First-principles data

* Hf3Si2 (P4/mbm), Pt substituting for Hf (4-fold site), 1 in 24: TM (remark: doubtful: it includes the strain energy of another functional's geometry) energy of substitution 0.1 eV
* PtB (platinum monoboride) (R-3m), Cl on the B site, 1 in 14: vdW-DF3-opt2 density of states within about 0.4 eV of the Fermi energy 0.272 states/eV per atom
* ScHf2Zr4 (R-3m), (0001) facet, 17.9 Å film: DFT (r2SCAN) mean nearest-neighbour distance 3.103 Å, film thickness measured between the outermost atomic centers 15.27 Å, shortest interatomic distance d_min 3.033 Å
* V3CoNi2Si3 (P3m1), (11-20) facet, 7.4 Å film: DFT (r2SCAN) density of states within about 0.2 eV of the Fermi energy 0.693 states/eV per atom
* A15 Nb3Si (Pm-3n), Pt substituting for Si, 1 in 8: r²SCAN-L (remark: doubtful: it includes the strain energy of another functional's geometry) energy of substitution -0.4 eV
* Cd2ZnTe3 (Cc), (010) facet, 13.5 Å film: hybrid DFT (HSE06) mean nearest-neighbour distance 2.694 Å, film thickness measured between the outermost atomic centers 11.91 Å, shortest interatomic distance d_min 2.602 Å
* MoPt2-type WPt2, Ca on the Pt site, 5.56% Ca: DFT (r2SCAN) density of states within about 0.4 eV of the Fermi energy 0.561 states/eV per atom
* NbPtSi (Pnma): M06-SX density of states within about 0.4 eV of the Fermi energy 0.351 states/eV per atom